* Ag2SrSi2 (space group I4/mmm): DFT-r2SCAN (remark: not checked against measurements) square of the intraband plasma energy along the a axis 25.1 eV², square of the intraband plasma energy along the c axis 35.9 eV²
* amorphous SiO2 with 4.1 OH/nm², reaction Ru(dmbd)(CO)3 → Ru(dmbd)(CO)2* + CO (Ru(dmbd)(CO)3 = tricarbonyl(2,3-dimethylbutadiene)ruthenium) at a full inhibitor layer of trimethoxy(propyl)silane (bound by Si(nPr)(OMe)3 + H* → SiC5H13O2* + CH4O; 2.8 per nm²), less one molecule per cell,, in-plane cell area 1.45 nm², pressure of the gas 10 Pa: transition-state theory on rev-vdW-DF2//r²SCAN+rVV10 (remark: not checked against measurements; a spectator ligand has slipped on or left its metal; from a constrained structure, not a true saddle; one patch of a glass that a learned potential made; the products lie above the transition state; the separated products may be too high; the slab has a lower form; with estimated vibrations) log10 of the net rate per site in s⁻¹ at 150 °C, ignoring competing reactions -25.0, log10 of the net rate per site in s⁻¹ at 250 °C, ignoring competing reactions -20.4, log10 of the net rate per site in s⁻¹ at 350 °C, ignoring competing reactions -17.3
* Ru(C2H5)(CO)2* → Ru(CO)2* + C2H5* on Ru(10-15): RPBE//rev-vdW-DF2 (remark: the top lies below the separated reactants or products) reaction barrier measured from the adsorbed reactant -0.10 eV
* amorphous Al2O3 with 7.2 OH per nm², reaction O-H* + AlMe2(OiPr) → O-AlMe(OiPr)* + CH4 (AlMe2(OiPr) = isopropoxodimethylaluminium) at a full inhibitor layer of acetylacetone (enol) (bound by Hacac + OH* → C5H7O2* + H2O; 3.6 per nm²), less one molecule per cell,, 1.11 nm² cell: r²SCAN+rVV10 (remark: one patch of a glass that a learned potential made; the slab has a lower form) reacting H-C distance at the transition state 1.41 Å, reacting Al-O distance at the transition state 1.77 Å, reacting O-H distance at the transition state 1.24 Å, reacting Al-C distance at the transition state 2.15 Å
* wurtzite GaN (space group P63mc), vacancy of Ga next to interstitial H, charge 0, spin 1, about Cs symmetry, nucleus: Ga with 4 N at 1.93 to 1.95 Å, 1.93 Å from the atom with the most spin, mean of 2 alike, the lower in isotropic coupling's size of 2 such: PBEsol on HSE06 geometries ⁶⁹Ga quadrupole coupling constant 10.2 MHz, integrated spin magnetization in the atom's Voronoi volume -0.002 electrons
* amorphous InGaZnO_x (In/Ga/Zn molar ratio 3/1/1), In atom (bonded to 6 O; to 5 O without the defect; 3.04 Å from the defect) at interstitial H (charge -1; as H on metal; nearest metals In at 1.8 Å, Ga at 1.9 Å, In at 2.8 Å, In at 3.0 Å and In at 3.2 Å): DFT-r2SCAN (remark: such values missed their lab check, which had only other elements; a learned potential made the glass; usually not the lowest form at this charge) ¹¹⁵In NQCC (C_Q) 219 MHz, EFG asymmetry parameter η 0.60
* substitutional defect Cu_Se in an unsupported 2H-WSe2 sheet one monolayer thick: dielectric-dependent range-separated hybrid r²SCAN (remark: such values missed their lab check) charge-state transition level (+/0) referenced to the VBM 0.85 eV, donor ionization energy (+/0) 1.72 eV, absolute (+1/0) transition level (vacuum level = 0) -4.91 eV, acceptor ionization energy (0/−) 1.83 eV, charge-state transition level (0/−) under the CBM 0.74 eV, absolute (0/-1) transition level (vacuum level = 0) -3.93 eV
* free-standing (101) slab of polar orthorhombic (Pca21) HfO2 with 8 cation layers, polar axis ∥ c, 1×2 cell (73 Å²), F⁻ added on the (+) face and O→F substitution on the (−) face, 1 each per cell: r²SCAN+rVV10 (remark: not checked against measurements) interplanar spacing of cation planes 1 and 2, indexed from the surface the polarization points toward 1.516 Å, interplanar spacing of cation planes 2 and 3, indexed from the surface the polarization points toward 1.945 Å, interplanar spacing of cation planes 3 and 4, indexed from the surface the polarization points toward 1.810 Å, interplanar spacing of cation planes 4 and 5, indexed from the surface the polarization points toward 1.827 Å, interplanar spacing of cation planes 5 and 6, indexed from the surface the polarization points toward 1.802 Å, interplanar spacing of cation planes 6 and 7, indexed from the surface the polarization points toward 1.933 Å
* cyclo[CCCH2CH2CCCH2CH]* → CCH2CH2CCCH2CHC* on Ir(111): optB88-vdW//rev-vdW-DF2 (remark: not checked against measurements) surface reaction energy ΔE, each adsorbate in its own cell -0.78 eV
* amorphous InGaZnO4 of low density (5.53 g/cm³), Ga atom (bonded to 4 O; 3.09 Å from the defect) at an O vacancy holding two H (charge 0; as two H on metals; the missing O was bonded to 1 In, 1 Ga and 1 Zn; nearest metals Zn at 2.6 Å, In at 2.6 Å, Ga at 2.7 Å, Zn at 2.9 Å and Zn at 3.2 Å): DFT-r2SCAN (remark: such values missed their lab check; a learned potential made the glass) ⁷¹Ga quadrupolar coupling constant C_Q 12.4 MHz, EFG asymmetry parameter η 0.53
* HfSiO4 (space group I41/amd), P at the Si position, μ_tot(q = -4) = 1 μB, μ_tot(q = -5) = 0 μB: DD-r²SCAN (remark: it has rearranged away from the named sites; one charge is never the lowest (negative U); an unsure charge correction; such values missed their lab check) vertical electron photoionization energy of the defect in charge state -5 3.23 eV, photon energy of vertical emission on hole capture at charge -5, if radiative 5.36 eV
* the gas-phase reaction Al(N(CH3)2)2F → Al(N(CH3)2)F + N(CH3)2: ωB97M-V//PBE0-D3(BJ) (remark: not checked against measurements) molar reaction enthalpy at 298 K 390.1 kJ/mol
* In4Rh2Zr5 (space group Pbam), DFT-r2SCAN optimised structure, c0 < a0 < b0: r²SCAN + SOC + Boltzmann transport with a constant relaxation time (remark: the same calculation in r2SCAN missed its lab check on Hall coefficients for a constant mean free path; so anisotropic that a polycrystal's value can lie far from the mean) 295 K ordinary Hall coeff. (low field, B along a, − for electrons, + for holes) -8.23 ×10⁻¹⁰ m³/C, low-field ordinary Hall constant at 295 K for a field applied along the b direction (positive if hole-like) -4.13 ×10⁻¹⁰ m³/C, normal Hall coefficient at 295 K in a weak magnetic field parallel to c (negative for n-type conduction) -52.3 ×10⁻¹⁰ m³/C, directional mean of the ordinary Hall coefficient for ωcτ ≪ 1 at 295 K (RH < 0 for electrons) -21.5 ×10⁻¹⁰ m³/C
* the gas-phase abstraction ZrF4 + H → ZrF3 + HF: PW6B95-D3(BJ)//ωB97X-D3(BJ) (remark: the same calculation in ωB97M-V missed its lab check on activation energies) enthalpy of activation at 298 K (doublet pathway, from separated reactants) 87.8 kJ/mol
* *AlI → *Al + *I on the mixed Al/Ir-terminated IrAl(110) surface: rev-vdW-DF2 (remark: this method missed its lab check) reaction barrier measured from the adsorbed reactant 0.58 eV, ETS − E(gas-phase reactant) -2.82 eV
* MIM structure with a monoclinic HfO2(010) dielectric, TiN(001) electrodes and 7.5 × 10¹⁴ cm⁻² of excess O, Ti atom (bonded to 2 O at 1.87 to 2.01 Å and 5 N at 2.09 to 2.40 Å; in the electrode's outer plane) in a stack: r²SCAN ΔSCF (remark: atoms' shifts narrowly missed their lab check; one small model of the interface) Ti 2p3/2 binding energy relative to the Fermi level, calibrated to one measured line 456.26 eV, Ti 2p core-level shift relative to the mean binding energy inside the electrode 1.12 eV
* Mo (space group Im-3m), self-supporting film (orientation (100), thickness 2.37 nm), 15 monolayers: PBEsol on rescaled r²SCAN geometries DOS at EF 0.650 states/(eV atom)
* 4H-SiC (space group P63mc), Ni at the Si position, at a hexagonal (h) Si lattice site, total spin moment 1 μB in the +1 charge state and 2 μB in the 0 charge state: DD-r²SCAN (remark: from an extrapolated curve; such barriers missed their lab check, and real ones can be far lower) classical h⁺ capture barrier (CCD curve crossing, q_initial = 0) 0.07 eV
* adsorbate-free Co (0001) facet, C atom (in CH3Ga; bonded to 3 H and Ga) of reacted GaMe3 (split into CH3Ga (on Co) and 2 × CH3 (on Co)), surface coverage 1.19 nm⁻²: RPBE ΔSCF on r²SCAN+rVV10 geometries (remark: not checked against measurements; other products may be lower; the hole is probably overscreened in this small cell) C 1s core-level shift relative to C bonded to 3 H and Ga in gas-phase GaMe3, with the work function of the adsorbate-free surface added -0.77 eV
* N vacancy near the interface of a Si3N4 layer on the polar faces of GaN, 3.4 Å into the amorphous Si3N4 from interface 1, the Ga face, (0001), of GaN against Si3N4, total charge +2, reaction: H in the N vacancy → the vacancy + H on a nearby anion: HISS + transition-state theory with a kT/h prefactor (remark: one path at one site in one model; the reactants have a lower arrangement; not checked against measurements) log10 of the ZPE-corrected forward rate constant in s⁻¹ at 125 °C -9.0, log10 of the ZPE-corrected forward rate constant in s⁻¹ at 400 °C 0.2
* gaseous CClBrI2⁻, doublet, anion of: bromochlorodiiodomethane: ωB97X-D3(BJ) Hirshfeld partial charge on carbon -0.14 e, Hirshfeld partial charge on chlorine -0.10 e, Hirshfeld partial charge on bromine -0.12 e, min. signed Hirshfeld charge on one I atom -0.52 e, maximum Hirshfeld partial charge among the I atoms -0.12 e, Hirshfeld spin density on C 0.37
* gaseous GeF3(OH), name: trifluoro(hydroxy)germane: r²SCAN-D4//ωB97X-D3(BJ) (remark: not checked against measurements) vertical IP 13.13 eV, adiabatic ionization energy 12.39 eV, electron affinity E(optimized neutral) − E(optimized anion) 1.20 eV, anion VDE 3.30 eV
* Si3Ge (P-4m2) with a substitutional Bi concentration of 7.5×10²⁰/cm³ (2.08% of Si lattice sites), ordered alloy, periodic array of neutral dopants, site beside 2 Si and 2 Ge, at the undoped r2SCAN lattice, site symmetry mm2, no spin-orbit coupling: HSE06 on r²SCAN geometries (remark: not checked against measurements; another form is close in energy, and other methods may prefer it; the sampled k-points may miss some valleys) Fermi energy measured from the bottom of the conduction band 0.336 eV
* isolated neutral As–Bi atom pair, lowest-energy electronic solution found, vs. two non-interacting atoms: scalar-relativistic CCSD(T) (remark: not checked against measurements) interatomic potential at 0.8 Å 622.6 eV, interatomic potential at 0.9 Å 382.4 eV, interatomic potential at 1 Å 237.8 eV